* 4H-carborundum, F–Si complex (F_i–Si_C), C site with quasi-cubic stacking, spin magnetic moments of 1 μB in the +2 charge state and 0 μB in the +1 charge state, with the +2 state in a metastable atomic configuration: HISS (remark: one charge is never the lowest (negative U); such values missed their lab check) lattice relaxation energy in charge state +2, starting from the relaxed structure of charge state +1 0.51 eV, lattice relaxation energy in charge state +1, starting from the relaxed structure of charge state +2 0.60 eV
* monoclinic InGaZnO4 (indium gallium zinc oxide) in P2/m, No. 10, W–Ga complex (W_In–Ga_Zn), cations ordered, In site, first shell of 6 O with mean distance 2.19 Å, m_tot = 1 μB at q = +3 and 2 μB at q = +2: HSE06 (remark: the pair isn't bound at some charges; such values missed their lab check) lattice relaxation energy in charge state +3, starting from the relaxed structure of charge state +2 0.98 eV, Huang–Rhys factor S for relaxation in charge state +3 from the geometry of charge state +2 22, effective phonon energy ħΩ in charge state +3, along the +3/+2 configuration coordinate 40 meV, effective phonon energy ħΩ in charge state +2, along the +3/+2 configuration coordinate 39 meV, spectral width of the emission at T = 0 K (h⁺ capture, initial q = +2) 0.49 eV
* rutile germanium oxide, vanadium-on-Ge substitution, total spin moment of 1 μB in the 0 charge state and 2 μB in the -1 charge state: HISS (remark: such values missed their lab check) lattice relaxation energy in charge state 0, starting from the relaxed structure of charge state -1 0.98 eV, Huang–Rhys factor S for relaxation in charge state 0 from the geometry of charge state -1 12, effective phonon energy ħΩ in charge state 0, along the 0/-1 configuration coordinate 82 meV, lattice relaxation energy in charge state -1, starting from the relaxed structure of charge state 0 0.99 eV, Huang–Rhys factor S for relaxation in charge state -1 from the geometry of charge state 0 12, effective phonon energy ħΩ in charge state -1, along the 0/-1 configuration coordinate 81 meV
* diamond cubic elemental silicon, Te–Bi complex (Te_Si–Bi_Si), total spin moment of 0 μB in the +1 charge state and 1 μB in the 0 charge state: HSE06 (remark: it has rearranged away from the named sites; depends on the cell's size; such values missed their lab check) lattice relaxation energy in charge state +1, starting from the relaxed structure of charge state 0 0.04 eV, Huang–Rhys factor S for relaxation in charge state +1 from the geometry of charge state 0 1.6, effective phonon energy ħΩ in charge state +1, along the +1/0 configuration coordinate 23 meV, lattice relaxation energy in charge state 0, starting from the relaxed structure of charge state +1 0.03 eV, Huang–Rhys factor S for relaxation in charge state 0 from the geometry of charge state +1 1.5, effective phonon energy ħΩ in charge state 0, along the +1/0 configuration coordinate 21 meV
* α-quartz silicon(IV) oxide, P–P complex (P_Si–P_Si), total spin moment of 0 μB in the +2 charge state and 1 μB in the +1 charge state: HSE06 (remark: one charge is never the lowest (negative U); the pair isn't bound at some charges; such values missed their lab check) lattice relaxation energy in charge state +2, starting from the relaxed structure of charge state +1 3.80 eV
* wurtzite gallium mononitride, Mg–Li complex (Mg_Ga–Li_Ga), total spin moment of 2 μB in the +1 charge state and 1 μB in the 0 charge state: r2SCAN (remark: the same atoms are lower as another defect; the spin is unsure; from an extrapolated curve; such values missed their lab check) lattice relaxation energy in charge state +1, starting from the relaxed structure of charge state 0 0.68 eV, Huang–Rhys factor S for relaxation in charge state +1 from the geometry of charge state 0 17
* wurtzite aluminium nitride, H–Zn complex (H_i–Zn_Al), total spin moment of 1 μB in the -1 charge state and 0 μB in the -2 charge state: DD-r²SCAN (remark: one charge is never the lowest (negative U); the pair isn't bound at some charges; such values missed their lab check) lattice relaxation energy in charge state -1, starting from the relaxed structure of charge state -2 1.32 eV, Huang–Rhys factor S for relaxation in charge state -1 from the geometry of charge state -2 20, effective phonon energy ħΩ in charge state -1, along the -1/-2 configuration coordinate 63 meV, lattice relaxation energy in charge state -2, starting from the relaxed structure of charge state -1 1.65 eV, Huang–Rhys factor S for relaxation in charge state -2 from the geometry of charge state -1 21, effective phonon energy ħΩ in charge state -2, along the -1/-2 configuration coordinate 74 meV
* beta-trisilicon tetranitride, vacancy–C complex (V_N–C_Si), N site surrounded by 3 Si atoms averaging 1.73 Å away, m_tot(q = +2) = 1 μB, m_tot(q = +1) = 0 μB: HISS (remark: one charge is never the lowest (negative U); such values missed their lab check) lattice relaxation energy in charge state +2, starting from the relaxed structure of charge state +1 1.58 eV, Huang–Rhys factor S for relaxation in charge state +2 from the geometry of charge state +1 40, effective phonon energy ħΩ in charge state +2, along the +2/+1 configuration coordinate 36 meV, lattice relaxation energy in charge state +1, starting from the relaxed structure of charge state +2 1.86 eV, Huang–Rhys factor S for relaxation in charge state +1 from the geometry of charge state +2 36, effective phonon energy ħΩ in charge state +1, along the +2/+1 configuration coordinate 48 meV
* sphalerite-type cadmium(II) telluride, Nb-on-Cd substitution, total spin moment of 1 μB in the +2 charge state and 2 μB in the +1 charge state: r2SCAN (remark: one charge would lose its carrier to a band; such values missed their lab check) lattice relaxation energy in charge state +2, starting from the relaxed structure of charge state +1 0.21 eV, Huang–Rhys factor S for relaxation in charge state +2 from the geometry of charge state +1 14, effective phonon energy ħΩ in charge state +2, along the +2/+1 configuration coordinate 14 meV, lattice relaxation energy in charge state +1, starting from the relaxed structure of charge state +2 0.22 eV, Huang–Rhys factor S for relaxation in charge state +1 from the geometry of charge state +2 15, effective phonon energy ħΩ in charge state +1, along the +2/+1 configuration coordinate 15 meV
* corundum (aluminium oxide), vacancy–C complex (V_O–C_O), total spin moment of 0 μB in the 0 charge state and 1 μB in the -1 charge state: r2SCAN (remark: a lower electronic state was found; such values missed their lab check) lattice relaxation energy in charge state 0, starting from the relaxed structure of charge state -1 1.31 eV, Huang–Rhys factor S for relaxation in charge state 0 from the geometry of charge state -1 24, effective phonon energy ħΩ in charge state 0, along the 0/-1 configuration coordinate 46 meV, lattice relaxation energy in charge state -1, starting from the relaxed structure of charge state 0 1.41 eV, Huang–Rhys factor S for relaxation in charge state -1 from the geometry of charge state 0 26, effective phonon energy ħΩ in charge state -1, along the 0/-1 configuration coordinate 45 meV
* tetragonal GaAlSb2 in P-4m2, No. 115, Rh-on-Ga substitution, alloy with ordered site occupancies: HSE06 (remark: a lower state may be missing; unreliable, as a larger cell changes the relaxation energy greatly) reorganization energy for electron capture by the q = +1 defect 0.28 eV, average phonon energy for electron capture in charge state +1 14 meV
* cubic aluminium arsenide, interstitial H atom, total spin moment of 1 μB in the 0 charge state and 0 μB in the -1 charge state: DD-r²SCAN (remark: one charge is never the lowest (negative U); from an extrapolated curve; such values missed their lab check) lattice relaxation energy in charge state 0, starting from the relaxed structure of charge state -1 0.65 eV, Huang–Rhys factor S for relaxation in charge state 0 from the geometry of charge state -1 29
* cubic yttrium(III) oxide in Ia-3, No. 206, Y-site vacancy, Y site surrounded by 6 O atoms averaging 2.28 Å away, m_tot(q = +2) = 3 μB, m_tot(q = +1) = 2 μB: r2SCAN (remark: the spin is unsure; one charge would lose its carrier to a band; from an extrapolated curve; such values missed their lab check) lattice relaxation energy in charge state +2, starting from the relaxed structure of charge state +1 0.55 eV, Huang–Rhys factor S for relaxation in charge state +2 from the geometry of charge state +1 14
* zinc-blende SiGe in F-43m, No. 216, Cu-on-Si substitution, ordered alloy, total magnetic moment 1 μB for q = -2 and 0 μB for q = -3: DD-r²SCAN (remark: such values missed their lab check) lattice relaxation energy in charge state -2, starting from the relaxed structure of charge state -3 0.10 eV, Huang–Rhys factor S for relaxation in charge state -2 from the geometry of charge state -3 6.9, effective phonon energy ħΩ in charge state -2, along the -2/-3 configuration coordinate 15 meV, lattice relaxation energy in charge state -3, starting from the relaxed structure of charge state -2 0.10 eV, Huang–Rhys factor S for relaxation in charge state -3 from the geometry of charge state -2 7.0, effective phonon energy ħΩ in charge state -3, along the -2/-3 configuration coordinate 15 meV
* B4 zinc monoxide, Ir-on-Zn substitution, total spin moment of 2 μB in the +1 charge state and 3 μB in the 0 charge state: r2SCAN (remark: one charge would lose its carrier to a band; such values missed their lab check) lattice relaxation energy in charge state +1, starting from the relaxed structure of charge state 0 0.94 eV
* monoclinic HfO2 in P21/c, interstitial Fe, net spin 3 μB at charge +1 and 2 μB at charge 0: DD-r²SCAN (remark: such values missed their lab check) lattice relaxation energy in charge state +1, starting from the relaxed structure of charge state 0 1.14 eV
* HfZrO4 (hafnium zirconate) in Pc, No. 7, N-on-O substitution, Hf2Zr2-coordinated O site (⟨d⟩ 2.19 Å), then after e⁻ capture a Hf2Zr2-coordinated O site (⟨d⟩ 2.19 Å), net magnetization 0 μB at charge +5, 1 μB at charge +4, charge +4 in a metastable form: HSE06 (remark: it has rearranged away from the named sites; one charge is never the lowest (negative U); an unsure charge correction; a lower structure may be missing; such values missed their lab check) lattice relaxation energy in charge state +5, starting from the relaxed structure of charge state +4 1.35 eV, Huang–Rhys factor S for relaxation in charge state +5 from the geometry of charge state +4 58, effective phonon energy ħΩ in charge state +5, along the +5/+4 configuration coordinate 19 meV, lattice relaxation energy in charge state +4, starting from the relaxed structure of charge state +5 1.21 eV, Huang–Rhys factor S for relaxation in charge state +4 from the geometry of charge state +5 50, effective phonon energy ħΩ in charge state +4, along the +5/+4 configuration coordinate 20 meV
* beta-Ga2O3 in C2/m, Zr on Ga's site next to a vacancy of Ga, on the Ga site with 4 O neighbours at a mean 1.84 Å and the Ga site with 4 O neighbours at a mean 1.84 Å, net spin 1 μB at charge +1 and 2 μB at charge 0, in a metastable form at charge +1: DD-r²SCAN (remark: it has rearranged away from the named sites; one charge is never the lowest (negative U); may be a broken-symmetry spin state; its two charges lie on unlike sites; from an extrapolated curve; such values missed their lab check) lattice relaxation energy in charge state +1, starting from the relaxed structure of charge state 0 1.23 eV, Huang–Rhys factor S for relaxation in charge state +1 from the geometry of charge state 0 34
* rutile tin(IV) oxide, vanadium-on-Sn substitution, total spin moment of 1 μB in the 0 charge state and 2 μB in the -1 charge state: HISS (remark: such values missed their lab check) lattice relaxation energy in charge state 0, starting from the relaxed structure of charge state -1 0.99 eV, Huang–Rhys factor S for relaxation in charge state 0 from the geometry of charge state -1 13, effective phonon energy ħΩ in charge state 0, along the 0/-1 configuration coordinate 72 meV, lattice relaxation energy in charge state -1, starting from the relaxed structure of charge state 0 0.99 eV, Huang–Rhys factor S for relaxation in charge state -1 from the geometry of charge state 0 14, effective phonon energy ħΩ in charge state -1, along the 0/-1 configuration coordinate 69 meV
* gallium(III) antimonide-I, interstitial Au atom: DD-RSH-CAM (remark: an unsure finite-size correction; a lower state may be missing; a charge may not be stable; unreliable, as a larger cell changes the relaxation energy greatly; this method missed its lab check on levels) Franck-Condon shift dFC for capture of a hole by a center of charge 0 0.27 eV, average phonon energy ⟨ħω⟩ for hole trapping at a defect of charge 0 11 meV
* rhombohedral lanthanum aluminum oxide, vanadium-on-Al substitution, total spin moment of 1 μB in the +1 charge state and 2 μB in the 0 charge state: HISS (remark: such values missed their lab check) lattice relaxation energy in charge state +1, starting from the relaxed structure of charge state 0 1.12 eV, Huang–Rhys factor S for relaxation in charge state +1 from the geometry of charge state 0 22, effective phonon energy ħΩ in charge state +1, along the +1/0 configuration coordinate 45 meV, lattice relaxation energy in charge state 0, starting from the relaxed structure of charge state +1 1.14 eV, Huang–Rhys factor S for relaxation in charge state 0 from the geometry of charge state +1 23, effective phonon energy ħΩ in charge state 0, along the +1/0 configuration coordinate 43 meV
* tetragonal strontium titanium oxide in I4/mcm, No. 140, Mo-on-Ti substitution, total spin moment of 1 μB in the +1 charge state and 2 μB in the 0 charge state: HSE06 (remark: depends on the cell's size; may include a distortion of the host itself; such values missed their lab check) lattice relaxation energy in charge state +1, starting from the relaxed structure of charge state 0 0.92 eV, Huang–Rhys factor S for relaxation in charge state +1 from the geometry of charge state 0 17, effective phonon energy ħΩ in charge state +1, along the +1/0 configuration coordinate 44 meV, lattice relaxation energy in charge state 0, starting from the relaxed structure of charge state +1 0.86 eV, Huang–Rhys factor S for relaxation in charge state 0 from the geometry of charge state +1 16, effective phonon energy ħΩ in charge state 0, along the +1/0 configuration coordinate 44 meV
* diamond-cubic Ge in Fd-3m, Au on Ge's site: r²SCAN with HSE06 band edges (remark: an unsure finite-size correction; unreliable, as a larger cell changes the relaxation energy greatly; this method missed its lab check on levels) reorganization energy for electron capture by the q = 0 defect 0.17 eV
* cubic C (carbon) in Fd-3m, No. 227, W substitutional, total spin moment of 0 μB in the +2 charge state and 1 μB in the +1 charge state: r2SCAN (remark: one charge would lose its carrier to a band; such values missed their lab check) lattice relaxation energy in charge state +2, starting from the relaxed structure of charge state +1 0.81 eV, Huang–Rhys factor S for relaxation in charge state +2 from the geometry of charge state +1 27, effective phonon energy ħΩ in charge state +2, along the +2/+1 configuration coordinate 31 meV, lattice relaxation energy in charge state +1, starting from the relaxed structure of charge state +2 0.87 eV, Huang–Rhys factor S for relaxation in charge state +1 from the geometry of charge state +2 39, effective phonon energy ħΩ in charge state +1, along the +2/+1 configuration coordinate 23 meV